- Ba2Pd6ZnIn (R-3, no. 148): DFT-r2SCAN absorption of a small sphere in water (400 to 700 nm) 20 μm²/μm³, absorption of a small sphere in water (700 to 1350 nm) 6.4 μm²/μm³